We ran RPBE on a 5-atom Ag cluster on TiN(111), with a full layer of NH in the places of the next N (unreacted with the surface) (remark: the same calculation in r2SCAN+rVV10 missed its lab check; a larger cell may hold a lower, longer shape; an idealized termination) and found that its energy of the heaped or upright form less the flat-lying form is 0.51 eV.

When a 6-atom Rh cluster on α-cristobalite SiO2(101) with 2.4 OSiMe3 and 2.4 OH per nm² (unreacted with the surface) is calculated with GGA-PBEsol (remark: the same calculation in r2SCAN+rVV10 missed its lab check; may include a change of the surface itself; an atom lies within the surface; the flat form isn't level), the energy of the heaped or upright form less the flat-lying form is -1.70 eV.

When 6-atom In cluster on a free-standing MoS2 monolayer with 1/16 of the top-layer S atoms removed (adsorbed without reacting with the surface) is calculated with GGA-PBEsol (remark: the same calculation in r2SCAN+rVV10 missed its lab check; a larger cell may hold a lower, longer shape; the flat form isn't level), the energy of the heaped or upright form less the flat-lying form is 0.03 eV.